Calculated properties

We ran scalar-relativistic r²SCAN on an isolated pair of neutral Be and Al atoms (lowest electronic state found) and found that its energy of the highest occupied orbital at an internuclear distance of 0.05 Å is -8.13 eV, its energy of the highest occupied orbital at an internuclear distance of 0.07 Å is -7.82 eV, its energy of the highest occupied orbital at an internuclear distance of 0.1 Å is -7.51 eV, its energy of the highest occupied orbital at an internuclear distance of 0.125 Å is -7.37 eV, its energy of the highest occupied orbital at an internuclear distance of 0.15 Å is -7.31 eV and its energy of the highest occupied orbital at an internuclear distance of 0.2 Å is -7.23 eV. We ran scalar-relativistic r²SCAN on an isolated system of one neutral hydrogen atom and one neutral yttrium atom (lowest electronic state found) and found that its energy of the highest occupied orbital at an internuclear distance of 0.6 Å is -3.97 eV, its energy of the highest occupied orbital at an internuclear distance of 0.7 Å is -4.06 eV, its energy of the highest occupied orbital at an internuclear distance of 0.8 Å is -4.07 eV, its energy of the highest occupied orbital at an internuclear distance of 0.9 Å is -4.01 eV, its energy of the highest occupied orbital at an internuclear distance of 1 Å is -3.92 eV and its energy of the highest occupied orbital at an internuclear distance of 1.1 Å is -3.84 eV. We ran scalar-relativistic r²SCAN on an isolated system of one neutral potassium atom and one neutral ruthenium atom (lowest electronic state found) and found that its energy of the highest occupied orbital at an internuclear distance of 0.25 Å is -5.67 eV, its energy of the highest occupied orbital at an internuclear distance of 0.3 Å is -4.55 eV, its energy of the highest occupied orbital at an internuclear distance of 0.35 Å is -5.45 eV, its energy of the highest occupied orbital at an internuclear distance of 0.4 Å is -6.16 eV, its energy of the highest occupied orbital at an internuclear distance of 0.45 Å is -5.22 eV and its energy of the highest occupied orbital at an internuclear distance of 0.5 Å is -4.45 eV. We ran scalar-relativistic r²SCAN on an isolated system of one neutral fluorine atom and one neutral gold atom (lowest electronic state found) and found that its energy of the highest occupied orbital at an internuclear distance of 0.25 Å is -4.80 eV, its energy of the highest occupied orbital at an internuclear distance of 0.3 Å is -7.32 eV, its energy of the highest occupied orbital at an internuclear distance of 0.35 Å is -7.40 eV, its energy of the highest occupied orbital at an internuclear distance of 0.4 Å is -7.24 eV, its energy of the highest occupied orbital at an internuclear distance of 0.45 Å is -7.03 eV and its energy of the highest occupied orbital at an internuclear distance of 0.5 Å is -6.55 eV.